| compound | symmetry | case | method | result |
|---|---|---|---|---|
| SrCa$_{2}$MoO$_{6}$ | R3, no. 146 | gap: HSE06 | the Bethe-Salpeter equation (on r²SCAN's bands, from HSE06's gap) | energy of the lowest optically active exciton (with E$_{g}$ from HSE06) 3.11 eV |
| Ni$_{3}$GeAs$_{5}$ | Pmn2$_{1}$, no. 31 | - | r2SCAN | Ni d-band mismatch vs. Cu (occupied states) 0.25 eV |
| ScCr$_{2}$Al$_{4}$ | I4/mmm, no. 139 | - | r2SCAN | bulk elastic modulus 90 GPa |
| beta-strontium bromide | - | - | HSE06 | theoretical smallest valence-to-conduction band separation at the same k-point 5.62 eV |
| CoO(OH) | Pmn21 | - | r²SCAN+rVV10 | static dielectric constant κ 13.5 |
| K$_{2}$SeS$_{2}$ | P2$_{1}$, no. 4 | - | HSE06 | theoretical band gap E$_{g}$ 2.06 eV |
| Li$_{3}$SF | Pm$\bar{3}$m, no. 221 | - | HSE06 | theoretical band gap E$_{g}$ 5.74 eV |
| BaCd(SO$_{4}$)$_{2}$ | C2/c, no. 15 | - | HSE06 | theoretical band gap E$_{g}$ 6.36 eV |